| Compound | Space group | Case | Theory | Remark | Result |
|---|---|---|---|---|---|
| In3Se2 | Fdd2, #43 | - | r²SCAN | - | D(E) averaged from about 0.4 eV below to about 0.4 eV above E_F 0.213 states/eV per atom |
| MgMoN2 | P6_3/mmc, #194 | - | MS0 | - | calculated widest DOS gap near the Fermi level E_F 0.825 eV; calculated energy gap between occupied and unoccupied states 0.825 eV |
| NaBiHf2O6 | C2/m | - | HSE06 | - | calculated widest DOS gap near the Fermi level E_F 4.327 eV; calculated energy gap between occupied and unoccupied states 4.327 eV |
| GaGeS3 | P-31m, #162 | - | LDA | doubtful: it includes the strain energy of another functional's geometry | enthalpy of formation -0.50 eV per atom |
| MgCd3Te4 | Pmm2, #25 | gallium dopant on a cadmium site (site 1 of 2), 1 out of 12 | PBEsol | doubtful | total spin magnetic moment of the cell 0.500 μB; maximum local spin moment 0.111 μB |
| Mg2Cd2Zn4Te3Se5 | Pm, #6 | - | HSE06 | - | average distance between Te and its 4 nearest neighbours 2.704 Å; average distance between Se and its 4 nearest neighbours 2.575 Å |
| Sr3Au2Sn2 | C2/m | neutral Au-on-Sn antisite, 28-atom cell, from the pure elements | rev-vdW-DF2 | doubtful: it includes the strain energy of another functional's geometry | formation enthalpy 0.02 eV |
| RhPtGe2 (010) surface | Pmn2_1, #31 | 11.1 Å slab | optPBE-vdW | - | D(E) averaged from about 0.2 eV below to about 0.2 eV above E_F 0.557 states/eV per atom |
| Hf2ZrIn3 (010) surface | Cmmm, #65 | 6.6 Å slab | optB88-vdW | - | D(E) averaged from about 0.2 eV below to about 0.2 eV above E_F 1.071 states/eV per atom |
| B2 RuAl | Pm-3m | Lu substituting for Ru, 1 in 16 | r²SCAN | - | cell length a 3.011 Å; mean distance between the dopant and its 8 nearest neighbours 2.787 Å; volumetric strain based on volume per atom 2.872 % |
| Zr2CoGa3 (10-10) surface | P6_3/mmc, #194 | 9.0 Å slab | HSE06 | - | D(E) averaged from about 0.2 eV below to about 0.2 eV above E_F 0.602 states/eV per atom |
| Sc5HfN6 (010) surface | C2/m, #12 | 9.5 Å slab | PBEsol | - | work function φ 2.49 eV |
| BaCaZnIn | F-43m | (110) surface, 13.9 Å film | PBEsol+D3 | - | work function φ 2.96 eV |
| MgAu2Bi | P4/mmm | neutral Mg-on-Au antisite, 32-atom cell, from the pure elements | PET-MAD-S 1.6 (machine-learned potential) | - | formation enthalpy 0.12 eV |
| Ti5Au2Al | I4/mmm, #139 | neutral gold vacancy, 32-atom host supercell | LDA | - | D(E) averaged from about 0.4 eV below to about 0.4 eV above E_F 1.140 states/eV per atom |
| NaErCl4 (001) surface | P2/c, #13 | 10.2 Å slab | PBEsol | - | nearest-neighbor distance averaged over all atoms 2.570 Å; geometric slab thickness excluding atomic radii 9.204 Å; minimum nearest-neighbour distance 2.489 Å |
| TiVAl2 | P4/mmm, #123 | scandium dopant on a titanium site, 1 out of 9 | HSE06 | - | D(E) averaged from about 0.4 eV below to about 0.4 eV above E_F 0.424 states/eV per atom |
| MgCd3SeTe3 | P3m1, #156 | neutral interstitial fluorine, 32-atom host supercell | HSE06 | - | calculated widest DOS gap near the Fermi level E_F 1.413 eV; calculated energy gap between occupied and unoccupied states 0.000 eV |
| Mn2CuAs2O8 | P-1, #2 | neutral oxygen vacancy (site 4 of 4), 26-atom host supercell | LDA | - | maximum local spin moment 4.714 μB |
| Ca6Au5Cu | C2/m, #12 | neutral copper on the calcium site (next to 6 Au and 2 Cu), 36-atom supercell, elemental reference states | r²SCAN | - | formation enthalpy 1.32 eV |
| MgScZn3 | P21/m | neutral Sc vacancy, 40-atom cell, from the pure elements | HSE06 | doubtful: it includes the strain energy of another functional's geometry | formation enthalpy 2.55 eV |
| LaNbSi3 | P6_3/mmc, #194 | - | HSE06 | - | calculated E_g 0.00 eV |
| CaLa2Cu2O6 | I4/mmm, #139 | - | PBEsol | - | D(E) averaged from about 0.4 eV below to about 0.4 eV above E_F 0.155 states/eV per atom; G_Hill 69.47 GPa; E_VRH 180.0 GPa; stiffness matrix element C11 293.6 GPa; stiffness matrix element C12 92.30 GPa; stiffness matrix element C13 82.42 GPa |
| ThTlTe2Br (001) surface | P2_1/m, #11 | 9.1 Å slab | r²SCAN | - | nearest-neighbor distance averaged over all atoms 3.046 Å; geometric slab thickness excluding atomic radii 7.304 Å; minimum nearest-neighbour distance 2.808 Å |